Within MACE-MPA-0 (machine-learned potential), PdNiSi2 [P21/m, monoclinic] (+1% biaxial strain in the (001) plane) is found to have an E(ε) − E(0) of 1.745 meV atom⁻¹ and an average in-plane stress (tensile positive) of 2.048 GPa.

Within PBEsol, ordered Ge0.125Si0.875 [R3, rhombohedral] (-3% biaxial strain in the (0001) plane) (remark: doubtful) is found to have an E(ε) − E(0) of 19.81 meV atom⁻¹.